PBEsol predicts that a neutral N interstitial in CaPdIn (space group P31m) (27-atom cell) has a density of states within about 0.4 eV of the Fermi energy of 0.462 states/eV per atom.
LDA predicts that the point defect V_Ge^{×} (next to 3 Si and 1 Sn) in Sn2Si2CGe3 (space group Cmm2) (32-atom cell, from the pure elements) has a formation enthalpy of 2.87 eV.
PET-OMAD-S (machine-learned potential) gives TiTaMoRh (space group F-43m) a v_L (polycrystal) of 5.361 km s⁻¹, a polycrystalline transverse sound velocity of 2.849 km s⁻¹ and an elastic Debye temperature θ_D of 381.4 K.
r2SCAN predicts that Rh substituting for Ru in NaSr3RuO6 (space group R-3c) (1 in 4) (remark: not the ground state; doubtful) has a total magnetic moment per cell of 7 μB and a maximum local spin moment of 1.768 μB.
HSE06 gives the (110) surface of Sc3RhAu2 (space group P4/mmm) (9.3 Å film) (remark: doubtful) a density of states within about 0.2 eV of the Fermi energy of 0.495 states/eV per atom.
PBEsol predicts that Sc5Ag4In (space group P4/mmm) has a density of states within about 0.2 eV of the Fermi energy of 0.851 states/eV per atom.
LDA predicts that the point defect S_Se (3-fold site) in Sb8Se3 (space group C2/m) (1 in 9) has a density of states within about 0.4 eV of the Fermi energy of 0.177 states/eV per atom.
GAM predicts that the (110) surface of K2LiGaAs2 (space group Cmce) (9.6 Å film) has an E_vac − E_VBM of 3.17 eV.
r2SCAN predicts that the point defect Ca_La in LaZnSbS (space group R-3m) (1 in 8) has a calculated gap between the highest occupied and lowest unoccupied levels of 0.000 eV.
r2SCAN+SOC predicts that a neutral Sc vacancy in Sc3ZrO (space group Pm-3m) (40-atom cell) has a density of states within about 0.4 eV of the Fermi energy of 1.282 states/eV per atom.
r2SCAN+D3(BJ) gives a neutral In vacancy in InGa3S4 (space group R3m) (32-atom cell, from the pure elements) a formation enthalpy of 3.63 eV.
r2SCAN predicts that the point defect Zn_Al (8-fold site) in Y3ScAl4 (space group P4/mmm) (1 in 16) has a substitutional energy of -0.04 eV.
r2SCAN gives the point defect Sc_Ti in TiGa6 (space group P63/mmc) (1 in 6) a density of states within about 0.4 eV of the Fermi energy of 0.354 states/eV per atom.
r2SCAN+D3(BJ) predicts that a nanosheet of TaOI2 (space group C2/m) (2 layers) has an electron effective mass m* of 0.66 m0.
PBEsol gives a (100) film of NbPt (about 9 Å thick, with V for the outermost Nb) a density of states within about 0.2 eV of the Fermi energy of 1.141 states/eV per atom, a spin polarization P close to the Fermi level of -16.87 % and a maximum local spin moment of 0.599 μB.
r2SCAN+D3(BJ)+SOC gives the (10-10) surface of Sc3RhAl3Sn2 (space group P-62m) (18.0 Å film) an electron work function of 3.79 eV.
r2SCAN gives ordered Hf0.75Ti0.25As (space group P3m1) an a of 3.760 angstrom and a c-axis length of 12.52 angstrom.
HSE06+D3(BJ) predicts that the point defect Se_S^{×} in ordered SnS0.5Se1.5 (space group Pmn21) (24-atom cell) has a calculated largest energy gap near the Fermi level of 1.232 eV and a calculated gap between the highest occupied and lowest unoccupied levels of 1.232 eV.
r2SCAN predicts that Sr4MgZnSb3As (space group Cm) has a calculated VBM–CBM gap of 1.00 eV.
N12 gives the (0001) surface plane of Mg3Hf3Zr (space group P63/m) (12.3 Å film) a density of states within about 0.2 eV of the Fermi energy of 0.998 states/eV per atom.
PBEsol gives a thin film exposing the (11-20) face of ScAuIn (about 9 Å thick, with Al for the outermost In) an electron work function of 4.25 eV.
HSE06 predicts that Tl2In2ZrTe4 (space group P-1) has a calculated VBM–CBM gap of 0.51 eV.
PBEsol predicts that the point defect Li_i^{×} in BaMnS2O8 (space group P321) (36-atom cell, from the pure elements) has a formation enthalpy of 0.24 eV.
PET-OMAD-S (machine-learned potential) predicts that the (110) surface plane of ordered Mg0.8Zn0.2Rh (space group P4/mmm) (6.5 Å film) has a surface energy γ of 1.72 J m⁻².